crystal  space group  method  energy of mixing from InAl3As3Sb and InAl3As3Bi in the P3m1 structure [meV/atom]
In2Al6As6BiSb  #8  DFT-HSE06  0.163